DFT results

When InYH₆O₆ (space group P6̄, #174) is calculated with r2SCAN (remark: doubtful: it includes the strain energy of another functional's geometry), the mixing energy relative to YH₃O₃ and InH₃O₃ in the P63/m structure is 19.33 meV per atom.